Within rev-vdW-DF2, C₅Si₆Sn [P3m1] is found to have a density of states within about 0.4 eV of the Fermi level of 0.242 states/eV per atom.
Within r²SCAN, FePd3Au [Cmcm] (on the lattice of FePd3Cu) is found to have a magnetic moment of 0.83 μB per atom.
Within r²SCAN, AsIn₆N₄P [P3m1] ((0001)-plane biaxial strain: +2%) is found to have a calculated band gap of 0.00 eV.
Within r²SCAN, Co₅Rh [P-62m] is found to have a formation energy of 0.00 eV per atom.
Within LDA, Al₂Co₃W [P4/mmm] is found to have a formation energy of -0.47 eV per atom.
Within SOGGA, As₃N₃Nb₄Ta₂ [Cm] is found to have a density of states within about 0.4 eV of the Fermi level of 0.271 states/eV per atom.
Within GGA-PBEsol, Ni₃Pb₄Pt₂ [P3m1] (biaxially strained by -2.25% in the (0001) plane, cell otherwise fixed) is found to have a density of states within about 0.2 eV of the Fermi level of 0.498 states/eV per atom, an energy relative to the unstrained cell of 16.92 meV/atom and a mean in-plane stress, positive in tension of -6.906 GPa.
Ca8Co [Fm-3m] (+1.5% uniaxial strain along [110], other dimensions held) was studied in HSE12s, where its calculated band gap equals 0.00 eV.